First-principles data

[r²SCAN+rVV10] Bi4O5S in P-1, no. 2: formation energy from the elements = -1.19 eV per atom
[r2SCAN meta-GGA] CaCl2F12 in P-3: formation energy from the elements = -1.30 eV per atom
[r²SCAN+rVV10] Sc2Te3 in C2/m, no. 12: formation energy from the elements = -1.44 eV per atom
[r²SCAN+rVV10] CrLiTe2 in Fd-3m, no. 227: formation energy from the elements = -0.71 eV per atom